Within PBE+U, Mn2Sn4O9F2 in C2/m is found to have a magnetic moment of 0.6 μB/atom.